First-principles data

Au₂PdSiSe₄ (Ibam, no. 72), temperature: 900, bands: hse06, carriers: holes, doping: 19 by strained cells' levels (r2SCAN, without spin-orbit coupling) -> hole deformation potential 3.3 eV
BiSr₃N (P6₃/mmc, no. 194), temperature: 600, bands: hse06, carriers: holes, doping: 19 by strained cells' levels (r2SCAN, without spin-orbit coupling) -> hole deformation potential 1.7 eV
HfOs₂Si (Fm3̄m, no. 225), temperature: 900, bands: hse06, carriers: holes, doping: 19 by strained cells' levels (r2SCAN, without spin-orbit coupling) -> hole deformation potential 1.9 eV
beryllium telluride (BeTe) (P6₃mc, no. 186) by strained cells' levels (r2SCAN, without spin-orbit coupling) -> hole deformation potential 2.7 eV
Pb₂S₅ (C2, no. 5), temperature: 300, bands: hse06, carriers: holes, doping: 19 by strained cells' levels (r2SCAN, without spin-orbit coupling) -> hole deformation potential 3.3 eV
Sn₁₅Al₃NaK₂ (P1, no. 1), temperature: 900, bands: hse06, carriers: holes, doping: 19 by strained cells' levels (r2SCAN, without spin-orbit coupling) -> hole deformation potential 2.0 eV
Pb₃GeTe₃S (R3m, no. 160), temperature: 300, bands: hse06, carriers: holes, doping: 19 by strained cells' levels (r2SCAN, without spin-orbit coupling) -> hole deformation potential 1.9 eV
Li2Cu7NbV2Te12 (Cmm2), temperature: 600, bands: hse06, carriers: holes, doping: 19 by strained cells' levels (r2SCAN, without spin-orbit coupling) -> hole deformation potential 2.0 eV
half-Heusler LuNiBi (F-43m), temperature: 300, bands: hse06, carriers: holes, doping: 19 by strained cells' levels (r2SCAN, without spin-orbit coupling) -> hole deformation potential 2.3 eV
MgGa2GeN4 (I-42m), temperature: 300, bands: hse06, carriers: holes, doping: 19 by strained cells' levels (r2SCAN, without spin-orbit coupling) -> hole deformation potential 1.8 eV
SnZrTe₃ (R3̄, no. 148) by strained cells' levels (r2SCAN, without spin-orbit coupling) -> hole deformation potential 2.2 eV
antiperovskite Na₃HTe, temperature: 900, bands: hse06, carriers: holes, doping: 19 by strained cells' levels (r2SCAN, without spin-orbit coupling) -> hole deformation potential 2.6 eV
half-Heusler IrZrAs, temperature: 300, bands: hse06, carriers: holes, doping: 19 by strained cells' levels (r2SCAN, without spin-orbit coupling) -> hole deformation potential 1.9 eV
CuAg₃Si₂Te₆ (P1̄, no. 2) by strained cells' levels (r2SCAN, without spin-orbit coupling) -> hole deformation potential 2.8 eV
beta-antimony(III) bromide by strained cells' levels (r2SCAN, without spin-orbit coupling) -> hole deformation potential 0.9 eV
Bi₂SeS₂ (Pnma, no. 62) by strained cells' levels (r2SCAN, without spin-orbit coupling) -> hole deformation potential 1.7 eV
ZrCuTlSe₃ (Cmcm, no. 63), temperature: 900, bands: hse06, carriers: holes, doping: 19 by strained cells' levels (r2SCAN, without spin-orbit coupling) -> hole deformation potential 2.4 eV
MgCd2ZnSb4 (Pc), temperature: 600, bands: hse06, carriers: holes, doping: 19 by strained cells' levels (r2SCAN, without spin-orbit coupling) -> hole deformation potential 1.5 eV
Ba₂PI (R3̄m, no. 166), temperature: 300, bands: hse06, carriers: holes, doping: 19 by strained cells' levels (r2SCAN, without spin-orbit coupling) -> hole deformation potential 1.6 eV
ordered Mg₀.₂Cd₀.₈Te (I4̄m2, no. 119) by strained cells' levels (r2SCAN, without spin-orbit coupling) -> hole deformation potential 1.8 eV
ordered HgAs₁.₅P₀.₅ (P2₁, no. 4), temperature: 600, bands: hse06, carriers: holes, doping: 19 by strained cells' levels (r2SCAN, without spin-orbit coupling) -> hole deformation potential 1.8 eV
ordered CdTe₀.₈₇₅Se₀.₁₂₅ (F4̄3m, no. 216) by strained cells' levels (r2SCAN, without spin-orbit coupling) -> hole deformation potential 2.0 eV
wurtzite AlSb (P63mc), temperature: 300, bands: hse06, carriers: holes, doping: 19 by strained cells' levels (r2SCAN, without spin-orbit coupling) -> hole deformation potential 3.0 eV
beryllium polonide (BePo) (P6₃mc, no. 186), temperature: 300, bands: hse06, carriers: holes, doping: 19 by strained cells' levels (r2SCAN, without spin-orbit coupling) -> hole deformation potential 2.3 eV
CuSrP₃ (P2₁2₁2₁, no. 19), temperature: 600, bands: hse06, carriers: holes, doping: 19 by strained cells' levels (r2SCAN, without spin-orbit coupling) -> hole deformation potential 1.2 eV
ZnTl₂SiTe₄ (I4̄2m, no. 121), temperature: 900, bands: hse06, carriers: holes, doping: 19 by strained cells' levels (r2SCAN, without spin-orbit coupling) -> hole deformation potential 2.5 eV
BiTlBa (P3m1, no. 156), temperature: 300, bands: hse06, carriers: holes, doping: 19 by strained cells' levels (r2SCAN, without spin-orbit coupling) -> hole deformation potential 1.1 eV
TiZnCu₂Te₄ (P4̄2m, no. 111), temperature: 900, bands: hse06, carriers: holes, doping: 19 by strained cells' levels (r2SCAN, without spin-orbit coupling) -> hole deformation potential 1.3 eV
ilmenite-type VCuO₃ (R3̄, no. 148) by strained cells' levels (r2SCAN, without spin-orbit coupling) -> hole deformation potential 1.7 eV
KCs₂Sb (P6₃/mmc, no. 194), temperature: 600, bands: hse06, carriers: holes, doping: 19 by strained cells' levels (r2SCAN, without spin-orbit coupling) -> hole deformation potential 1.1 eV
γ′-gallium monoselenide, temperature: 900, bands: hse06, carriers: holes, doping: 19 by strained cells' levels (r2SCAN, without spin-orbit coupling) -> hole deformation potential 2.9 eV
ordered GeAs₁.₅P₀.₅ (Pmm2, no. 25), temperature: 900, bands: hse06, carriers: holes, doping: 19 by strained cells' levels (r2SCAN, without spin-orbit coupling) -> hole deformation potential 1.4 eV